First-principles data

DFT-r2SCAN predicts that Nd3NiGaS7 (P63, No. 173) (evaluated at temperature T = 600 K) has a cubic forces at classical thermal displacements percent of harmonic of 26, a four phonon percent of heat carrying phonons scattering of 8 and a tunnelling percent of conductivity of 26. r2SCAN+rVV10 predicts that BaMgBiF (P4/nmm, No. 129) (evaluated at temperature T = 300 K) has a cubic forces at classical thermal displacements percent of harmonic of 21, a four phonon percent of heat carrying phonons scattering of 8 and a tunnelling percent of conductivity of 3. DFT-r2SCAN predicts that AgMg2WO6 (P1) (at 600 K) has a cubic forces at classical thermal displacements percent of harmonic of 24, a four phonon percent of heat carrying phonons scattering of 15 and a tunnelling percent of conductivity of 28. DFT-r2SCAN gives La6TeO12 (R-3) (at 600 K) a cubic forces at classical thermal displacements percent of harmonic of 21, a four phonon percent of heat carrying phonons scattering of 9 and a tunnelling percent of conductivity of 21. r2SCAN+U gives InGaCrF6 (C2, No. 5) (evaluated at temperature T = 300 K) a cubic forces at classical thermal displacements percent of harmonic of 21, a four phonon percent of heat carrying phonons scattering of 26 and a tunnelling percent of conductivity of 41. DFT-r2SCAN predicts that Ba3Sc2O5Te (P4/mmm, No. 123) (evaluated at temperature T = 300 K) has a cubic forces at classical thermal displacements percent of harmonic of 15, a four phonon percent of heat carrying phonons scattering of 10 and a tunnelling percent of conductivity of 6. DFT-r2SCAN predicts that LiVO2(TeO3) (P212121) (at 300 K) has a cubic forces at classical thermal displacements percent of harmonic of 15, a four phonon percent of heat carrying phonons scattering of 13 and a tunnelling percent of conductivity of 33. DFT-r2SCAN gives Ca6HfS8 (Fm-3m, No. 225) (evaluated at temperature T = 600 K) a cubic forces at classical thermal displacements percent of harmonic of 25, a four phonon percent of heat carrying phonons scattering of 11 and a tunnelling percent of conductivity of 15.